HfWN$_{2}$ (space group P-6m2, no. 187), -3% uniaxial deformation along [1-100] by r2SCAN => DOS near E$_{F}$ (about ±0.2 eV) 0.338 states/eV per atom, total energy per atom referenced to zero strain 8.418 meV atom⁻¹, axial stress under uniaxial loading (tensile positive) -7.790 GPa
AgAl$_{4}$ (space group P-6m2, no. 187) by r2SCAN+D4 => DOS near E$_{F}$ (about ±0.2 eV) 0.346 states/eV per atom